Calculated properties

Within r²SCAN, Ti2Fe2RhIrGa2 (P-4m2) is found to have a number of electrons in occupied 3d states per Ti atom of 2.8, a normalized first moment of the occupied Ti 3d projected density of states about EF of -2.91 eV, a number of electrons in occupied 3d states per Fe atom of 7.0, a normalized first moment of the occupied Fe 3d projected density of states about EF of -1.79 eV, a number of electrons in occupied 4d states per Rh atom of 8.3 and a normalized first moment of the occupied Rh 4d projected density of states about EF of -3.76 eV. Cr2FeZnN (P4/mmm, tetragonal) was studied in r²SCAN, where its average Bader charge of Cr equals 0.83 e, its average Bader charge of Fe equals 0.40 e, its average Bader charge of Zn equals -0.41 e and its average Bader charge of N equals -1.66 e.